Computed values

Calculations on Li4CoN2 (space group Immm) with DFT (PBEsol) yield a net magnetization of 0.20 Bohr magnetons per atom.
Calculations on tetragonal Ni₄CoY₂Si₃ (space group P4̄m2) (at 4 GPa) with DFT-LDA yield a net magnetization of 0.17 Bohr magnetons per atom.
With DFT (PBEsol), we obtain for FeMn3Ni3 (space group P1) (on the lattice of FeMn3Pd3) a net magnetization of 0.00 Bohr magnetons per atom.
Calculations on C14H20CuF12N2O2 (space group P2/c) (at 1.5 GPa) with HSE03 yield a net magnetization of 0.02 Bohr magnetons per atom.
With HSE06 hybrid DFT, we obtain for orthorhombic MnO₂ (space group Pnnm) a net magnetization of 0.00 Bohr magnetons per atom.
Calculations on tetragonal Co₄VTi₃ (space group P4/mmm) with DFT (PBEsol) yield a net magnetization of 0.52 Bohr magnetons per atom.
With mBEEF, we obtain for orthorhombic GaFeMo (space group Imm2) (spins up-up-down) a net magnetization of 0.17 Bohr magnetons per atom.
With r2SCAN meta-GGA, we obtain for tetragonal Ni₄Fe₃Co (space group P4/mmm) a net magnetization of 1.65 Bohr magnetons per atom.